According to LAK on r²SCAN geometries, a Zn atom (neighbours O at 2.07, 2.08, 2.11, 2.16 and 2.16 Å; nearest metal Zn at 2.71 Å; 3.2 Å from the defect) at interstitial H (charge +1; as a hydroxyl; nearest metals Zn at 2.4 Å, In at 2.7 Å, In at 2.9 Å, Zn at 2.9 Å and In at 2.9 Å) in amorphous InGaZnO$_{4}$ (remark: such values missed their lab check; a learned potential made the glass; includes a lasting rearrangement of the glass) has a zinc-67 quadrupolar coupling C_Q of 8.9 MHz and a η (EFG) of 0.31.